amorphous Al2O3 with 7.2 OH per nm², reaction Si2H6 → SiH2(SiH3)* + H*, 1.11 nm² cell, gas at 10 Pa | transition-state theory on optB88-vdW//r2SCAN+rVV10 (remark: r2SCAN+rVV10 missed its lab check on sticking probabilities; a lower path may exist; a product has no bond to the surface, and might desorb; includes a surface proton's move; one patch of a glass that a learned potential made; the product can fall back, so it assumes a further step that takes 1 s; the saddle may be that of another motion; the slab has a lower form; with estimated vibrations) | log10 of the net rate per site in s⁻¹ at 150 °C, ignoring competing reactions -9.6 | log10 of the net rate per site in s⁻¹ at 250 °C, ignoring competing reactions -9.8 | log10 of the net rate per site in s⁻¹ at 350 °C, ignoring competing reactions -10.4 | log10 of the net rate per site in s⁻¹ at 450 °C, ignoring competing reactions -10.8
a-SiO2 with a surface OH coverage of 4.1 per nm², reaction [C11H19O2]* + Ru(tmm)(CO)3 → [C11H19O2]Ru(tmm)(CO)2* + CO (Ru(tmm)(CO)3 = tricarbonyl(trimethylenemethane)ruthenium) at a full inhibitor layer of 2,2,6,6-tetramethyl-3,5-heptanedione (enol) (bound by Hthd + OH* → C11H19O2* + H2O; 1.4 per nm²), less one molecule per cell,, in-plane cell area 1.45 nm², pressure of the gas 10 Pa | transition-state theory on ωB97M-V//r2SCAN+rVV10 (remark: not checked against measurements; from a constrained structure, not a true saddle; one patch of a glass that a learned potential made; the final products' energy is unknown; the slab has a lower form; with estimated vibrations) | log10 of the net rate per site in s⁻¹ at 150 °C, ignoring competing reactions -42.0 | log10 of the net rate per site in s⁻¹ at 250 °C, ignoring competing reactions -34.3 | log10 of the net rate per site in s⁻¹ at 350 °C, ignoring competing reactions -29.0
a-HfO2 with a surface OH coverage of 6.7 per nm², reaction [C4H10O3P]H* + Ru(EtCp)2 → [C4H10O3P]Ru(EtCp)* + EtCpH (Ru(EtCp)2 = bis(ethylcyclopentadienyl)ruthenium) at a full inhibitor layer of butylphosphonic acid (bound by BuPO3H2 + OH* → PC4H10O3* + H2O; 3.3 per nm²), in-plane cell area 1.19 nm², pressure of the gas 10 Pa | transition-state theory on optB88-vdW//r2SCAN+rVV10 (remark: not checked against measurements; from a constrained structure, not a true saddle; one patch of a glass that a learned potential made; with estimated vibrations) | log10 of the net rate per site in s⁻¹ at 150 °C, ignoring competing reactions -21.8 | log10 of the net rate per site in s⁻¹ at 250 °C, ignoring competing reactions -18.0 | log10 of the net rate per site in s⁻¹ at 350 °C, ignoring competing reactions -15.4
clean (110) facet of W, reaction MoCl5 → MoCl4* + Cl* at a full inhibitor layer of 1,2,4-triazole (bound by triazole → C2H3N3*; 2.7 per nm²), less one molecule per cell,, in-plane cell area 1.48 nm², pressure of the gas 10 Pa | transition-state theory on r2SCAN+rVV10 (remark: not checked against measurements; the product can fall back, so it assumes a further step that takes 1 s; with estimated vibrations) | log10 of the net rate per site in s⁻¹ at 250 °C, ignoring competing reactions -1.1 | log10 of the net rate per site in s⁻¹ at 400 °C, ignoring competing reactions -0.7 | log10 of the net rate per site in s⁻¹ at 550 °C, ignoring competing reactions -0.4
β-Si3N4(0001) with 6.0 OH/nm² and 6.0 NH/nm², reaction O-[C4H12NSi]* + Ru(EtCp)2 → O-Ru(EtCp)* + [C4H12NSi]EtCp (Ru(EtCp)2 = bis(ethylcyclopentadienyl)ruthenium) at a full inhibitor layer of bis(dimethylamino)dimethylsilane (bound by SiMe2(NMe2)2 + H* → SiC4H12N* + C2H7N; 2.0 per nm²), in-plane cell area 1.50 nm², pressure of the gas 10 Pa | transition-state theory on HSE06-D3(BJ)//r2SCAN+rVV10 (remark: not checked against measurements; from a constrained structure, not a true saddle; the final products' energy is unknown; the slab has a lower form; with estimated vibrations) | log10 of the net rate per site in s⁻¹ at 150 °C, ignoring competing reactions -99.1 | log10 of the net rate per site in s⁻¹ at 250 °C, ignoring competing reactions -80.4 | log10 of the net rate per site in s⁻¹ at 350 °C, ignoring competing reactions -67.7
clean (110) facet of Mo, reaction Ru(EtCp)2 → C14H17Ru* + H* (by C-H scission; Ru(EtCp)2 = bis(ethylcyclopentadienyl)ruthenium) at a full inhibitor layer of butylphosphonic acid (bound by BuPO3H2 → PC4H10O3* + ½ H2; 5.9 per nm²), less one molecule per cell,, in-plane cell area 1.54 nm², pressure of the gas 10 Pa | transition-state theory on optB88-vdW//r2SCAN+rVV10 (remark: not checked against measurements; a structure isn't fully relaxed; from a constrained structure, not a true saddle; the final products' energy is unknown; the reference layer relaxed to a lower form; with estimated vibrations) | log10 of the net rate per site in s⁻¹ at 150 °C, ignoring competing reactions -42.4 | log10 of the net rate per site in s⁻¹ at 250 °C, ignoring competing reactions -34.6 | log10 of the net rate per site in s⁻¹ at 350 °C, ignoring competing reactions -29.3
clean (0001) facet of Ru, reaction HfCl4 → HfCl3* + Cl* at a full inhibitor layer of aniline (bound by aniline → C6H6N* + ½ H2; 1.9 per nm²), less one molecule per cell,, in-plane cell area 1.57 nm², pressure of the gas 10 Pa | transition-state theory on r2SCAN+rVV10 (remark: not checked against measurements; the product can fall back, so it assumes a further step that takes 1 s; with estimated vibrations) | log10 of the net rate per site in s⁻¹ at 150 °C, ignoring competing reactions -5.2 | log10 of the net rate per site in s⁻¹ at 250 °C, ignoring competing reactions -4.1 | log10 of the net rate per site in s⁻¹ at 350 °C, ignoring competing reactions -3.3